crystal & case & functional & Cl···Cl separation in the transition state, a bond that is broken [Å] & lower bound on the imaginary frequency of the transition state [cm^-1] \\
\hline
bare (001) face of tetragonal-phase SrTiO$_{3}$, terminated by a TiO$_{2}$ plane & etch step Cl2(g) → Cl (on 1 O and 1 Ti) + Cl (on 1 Ti) (Cl2 breaking its Cl-Cl bond), 1.21 nm² supercell & r2SCAN+rVV10 & 2.20 & 68 \\